Calculated properties

## gas-phase reaction AlMe(OMe)2 → Al(OMe)2 + Me
a collision-limit estimate on r²SCAN-D4//PBE0-D3(BJ) results
remark: not checked against measurements
log₁₀ of the upper-bound high-pressure-limit rate coefficient in s⁻¹ at 200 °C: -18.1
log₁₀ of the upper-bound high-pressure-limit rate coefficient in s⁻¹ at 300 °C: -11.8
log₁₀ of the upper-bound high-pressure-limit rate coefficient in s⁻¹ at 400 °C: -7.4

## gas-phase reaction ReCp(CO)2(NCMe) → ReCp(CO)(NCMe) + CO, NCMe: acetonitrile
a collision-limit estimate on ωB97M(2)//PBE0-D3(BJ) results
remark: not checked against measurements; a ground state's spin is unsure
log₁₀ of the upper-bound high-pressure-limit rate coefficient in s⁻¹ at 200 °C: -12.8
log₁₀ of the upper-bound high-pressure-limit rate coefficient in s⁻¹ at 300 °C: -7.4
log₁₀ of the upper-bound high-pressure-limit rate coefficient in s⁻¹ at 400 °C: -3.6

## gas-phase reaction [Be(OiPr)2]2 → 2 Be(OiPr)2
a collision-limit estimate on CCSD(T)//PBE0-D3(BJ) results
remark: not checked against measurements
log₁₀ of the upper-bound high-pressure-limit rate coefficient in s⁻¹ at 200 °C: -5.6
log₁₀ of the upper-bound high-pressure-limit rate coefficient in s⁻¹ at 300 °C: -0.8
log₁₀ of the upper-bound high-pressure-limit rate coefficient in s⁻¹ at 400 °C: 2.6

## the gas-phase reaction B2H6 → 2 BH3
a collision-limit estimate on ωB97M(2)//PBE0-D3(BJ) results
remark: not checked against measurements
log₁₀ of the upper-bound high-pressure-limit rate coefficient in s⁻¹ at 200 °C: -1.0
log₁₀ of the upper-bound high-pressure-limit rate coefficient in s⁻¹ at 300 °C: 2.2
log₁₀ of the upper-bound high-pressure-limit rate coefficient in s⁻¹ at 400 °C: 4.4

## the gas-phase reaction YCp2(NHMe) → YCp2 + NHMe
a collision-limit estimate on r²SCAN-D4//PBE0-D3(BJ) results
remark: not checked against measurements
log₁₀ of the upper-bound high-pressure-limit rate coefficient in s⁻¹ at 200 °C: -21.0
log₁₀ of the upper-bound high-pressure-limit rate coefficient in s⁻¹ at 300 °C: -13.9
log₁₀ of the upper-bound high-pressure-limit rate coefficient in s⁻¹ at 400 °C: -9.0

## gas-phase reaction Mo(NH2)6 → Mo(NH2)5 + NH2
a collision-limit estimate on ωB97M(2)//PBE0-D3(BJ) results
remark: not checked against measurements
log₁₀ of the upper-bound high-pressure-limit rate coefficient in s⁻¹ at 200 °C: 2.1
log₁₀ of the upper-bound high-pressure-limit rate coefficient in s⁻¹ at 300 °C: 5.3
log₁₀ of the upper-bound high-pressure-limit rate coefficient in s⁻¹ at 400 °C: 7.5

## the gas-phase reaction SF3 → SF2 + F
a collision-limit estimate on ωB97M-V//PBE0-D3(BJ) results
remark: not checked against measurements
log₁₀ of the upper-bound high-pressure-limit rate coefficient in s⁻¹ at 200 °C: -10.2
log₁₀ of the upper-bound high-pressure-limit rate coefficient in s⁻¹ at 300 °C: -5.6
log₁₀ of the upper-bound high-pressure-limit rate coefficient in s⁻¹ at 400 °C: -2.4

## gas-phase reaction [NbH5]2 → 2 NbH5
a collision-limit estimate on PBE0-D3(BJ) results
remark: not checked against measurements
log₁₀ of the upper-bound high-pressure-limit rate coefficient in s⁻¹ at 200 °C: -13.6
log₁₀ of the upper-bound high-pressure-limit rate coefficient in s⁻¹ at 300 °C: -7.9
log₁₀ of the upper-bound high-pressure-limit rate coefficient in s⁻¹ at 400 °C: -4.0